DFT results

formula; case; theory; remark; result
non-crystalline SiO2 with 4.1 surface OH groups per square nanometer; reaction OH* + toluidine → C7H8N* + H2O (toluidine = p-toluidine), 1.45 nm² cell, gas at 10 Pa; transition-state theory on rev-vdW-DF2//r2SCAN+rVV10; "this method missed its lab check on sticking probabilities; one patch of a glass that a learned potential made; the slab has a lower form"; "Arrhenius activation energy Ea with the adsorbed state as initial state, T = 250 °C 1.57 eV; decadic logarithm of the rate coefficient in s⁻¹ for reaction out of the adsorbed state at 250 °C -3.0; log10 of the rate constant of the reverse reaction in s⁻¹ at 250 °C 2.6; log10 of the probability of reaction per gas-surface collision at 250 °C -12.0"
non-crystalline Al2O3 with 7.2 surface OH groups per square nanometer; "reaction O-H* + AlMe2(OiPr) → O-AlMe(OiPr)* + CH4 (AlMe2(OiPr) = isopropoxodimethylaluminium) at a full inhibitor layer of bis(dimethylamino)dimethylsilane (bound by SiMe2(NMe2)2 + H* → SiC4H12N* + C2H7N; 1.8 per nm²), less one molecule per cell,, 1.11 nm² cell, gas at 10 Pa"; transition-state theory on ωB97M-V//r2SCAN+rVV10; "not checked against measurements; one patch of a glass that a learned potential made; the slab has a lower form; with estimated vibrations"; "Arrhenius activation energy Ea with the adsorbed state as initial state, T = 250 °C 0.69 eV; decadic logarithm of the rate coefficient in s⁻¹ for reaction out of the adsorbed state at 250 °C 7.3; log10 of the rate constant of the reverse reaction in s⁻¹ at 250 °C -2.2; log10 of the probability of reaction per gas-surface collision at 250 °C 0.0"
bare Ru(0001) surface; "reaction [C4H8O3P]H* + RuO4 → [C4H8O3P]ORuO2(OH)* at a full inhibitor layer of butylphosphonic acid (bound by BuPO3H2 → PC4H10O3* + ½ H2; 5.7 per nm²), 1.57 nm² cell, gas at 10 Pa"; transition-state theory on r2SCAN+rVV10; "not checked against measurements; each molecule is taken to wait as the bound ion; the adsorbed precursor is ionized, so this holds only at about one per cell; the reference layer relaxed to a lower form; with estimated vibrations"; "Arrhenius activation energy Ea with the adsorbed state as initial state, T = 250 °C 1.30 eV; log₁₀ of the Arrhenius prefactor for the surface reaction starting from the adsorbed state, in s⁻¹, at 250 °C 11.4; decadic logarithm of the rate coefficient in s⁻¹ for reaction out of the adsorbed state at 250 °C -1.2"
a-Si3N4 with 4.3 NH2/nm² and 4.3 NH/nm²; "reaction [C4H7O2]* + Mo(CO)6 → [C4H7O2]Mo(CO)5* + CO at a full inhibitor layer of butanoic acid (bound by nPrCOOH + NH2* → C4H7O2* + NH3; 4.3 per nm²), 1.16 nm² cell, gas at 10 Pa"; transition-state theory on ωB97M-V//r2SCAN+rVV10; "not checked against measurements; its edge-sharing tetrahedra may be unusually reactive; one patch of a glass that a learned potential made; the slab has a lower form; with estimated vibrations"; "Arrhenius activation energy Ea with the adsorbed state as initial state, T = 250 °C 1.33 eV; decadic logarithm of the rate coefficient in s⁻¹ for reaction out of the adsorbed state at 250 °C -0.6; log10 of the rate constant of the reverse reaction in s⁻¹ at 250 °C 6.4; log10 of the probability of reaction per gas-surface collision at 250 °C -12.5"